First-principles data

Compound	Symmetry	Case	Functional	Remark	Energy of formation [eV/atom]	observed
Y6Ru4ZnCd	P4/mmm	2 + 2 superlattice	DFT (r2SCAN)	-	-0.40	-
Pt6SnPb	Fm-3m	1 + 1 superlattice	LAK	-	-0.20	-
ZrGeO4	I41/amd	-	WC	doubtful: it includes the strain energy of another functional's geometry	-2.60	-
monoclinic potassium indium sulfide KInS₂	C2, monoclinic	-	DFT (PBEsol)	-	-0.87	-
tetragonal francium cesium platinum hydride FrCsPtH₂	I4mm, tetragonal	3/3 superlattice	hybrid DFT (HSE06)	-	-0.33	-
tetragonal BaCa₂Mg intermetallic	P4mm, tetragonal	-	WC	-	-0.04	-
trigonal CsAlAsH	P3m1, trigonal	-	TPSS	-	-0.47	-
tetragonal CrCoGa intermetallic	I4mm, tetragonal	-	RPA@r2SCAN	doubtful: it includes the strain energy of another functional's geometry	-0.05	-
tetragonal Sr₂OTe	P4/nmm, tetragonal	-	MACE-MPA-0+D3(BJ) (machine-learned potential)	-	-2.36	-
cubic Nb₆TlIn intermetallic	Pm-3, cubic	1/1 superlattice	DFT (r2SCAN)	-	0.04	-
rhombohedral gold nickel oxide AuNiO₂	R-3m, rhombohedral	-	RPA@r2SCAN	-	-0.63	-
KGdSe2	R-3m	-	DFT (r2SCAN)	doubtful: it includes the strain energy of another functional's geometry	-2.02	-
Rb6TeSe5	P31m	-	DFT (LDA)	-	-0.92	-
orthorhombic SnPbSb₂O₄ICl	Amm2, orthorhombic	1/1 superlattice	DFT (r2SCAN)	-	-1.29	-
rhombohedral sodium samarium telluride NaSmTe₂	R-3m, rhombohedral	-	DFT (PBEsol)	-	-1.20	-
L12 Pt₃Pb	Pm-3m, cubic	-	hybrid DFT (HSE06)	doubtful: it includes the strain energy of another functional's geometry	-0.26	-
tetragonal AuInGeS₄	I-4, tetragonal	-	MS0	doubtful: it includes the strain energy of another functional's geometry	-0.31	-
CoPdNi6Ge4	P4mm	1 + 1 superlattice	PET-OMat-S (machine-learned potential)	-	-0.28	-
orthorhombic VPd₂ intermetallic	Immm, orthorhombic	-	rSCAN	doubtful: it includes the strain energy of another functional's geometry	-0.28	-
RbScS2	R3m	-	PET-OMAD-S (machine-learned potential)	-	-1.77	-
Fe2TiSi	Fm-3m	-	DFT (PBEsol)	-	-0.81	-
trigonal Hf₄Os₂Al₃In₃ intermetallic	P-3m1, trigonal	2/2 superlattice	hybrid DFT (HSE06)	-	-0.32	-
orthorhombic scandium niobium oxide ScNbO₄	P2₁2₁2, orthorhombic	-	BLYP	doubtful: it includes the strain energy of another functional's geometry	-3.21	-
tetragonal barium gold aluminum arsenide Ba₂Au₃Al₄As	P-4m2, tetragonal	-	DFT (LDA)	doubtful: it includes the strain energy of another functional's geometry	-0.65	-
orthorhombic Sr₄RhAu intermetallic	Pmmn, orthorhombic	2/2 superlattice	DFT (PBEsol)	-	-0.32	-
tetragonal molybdenum palladium nickel germanide MoPdNi₂Ge₂	P4mm, tetragonal	-	DFT (PBEsol)	-	-0.29	-
triclinic SiGeSe₂S₂	P1, triclinic	1/1 superlattice	rVV10	-	-0.43	-
orthorhombic scandium zirconium titanium phosphide Sc₂Zr₃Ti₃P₄	Pmm2, orthorhombic	1/1 superlattice	PET-OMAD-S (machine-learned potential)	-	-1.13	-
hexagonal manganese boride MnB₂	P6/mmm, hexagonal	-	RPA@PBEsol	not the ground state; doubtful: it includes the strain energy of another functional's geometry	-0.24	formation enthalpy -94.14 kJ/mol (298 K)
orthorhombic MoNi intermetallic	Pmma, orthorhombic	-	SevenNet-0 (machine-learned potential)	-	-0.07	-
monoclinic LiTlBr₂Cl₂	P2₁/m, monoclinic	2/2 superlattice	HSE06+D3(BJ)	-	-1.18	-
tetragonal Cr₈InGa intermetallic	P4/m, tetragonal	1/1 superlattice	r2SCAN-L	not the ground state; doubtful	0.19	-